{"compound": "Ca2CuGa4Pt3", "space_group": "P-4m2, tetragonal", "system": "point defect Ag_Cu, substituted fraction x = 1/4", "method": "PBEsol", "substitution energy [eV]": 0.0}
{"compound": "Nb5Si3", "space_group": "Fmmm, orthorhombic", "system": "point defect Bi_Nb (4-fold site), substituted fraction x = 1/20", "method": "rVV10", "remark": "doubtful: it includes the strain energy of another functional's geometry", "substitution energy [eV]": 5.7}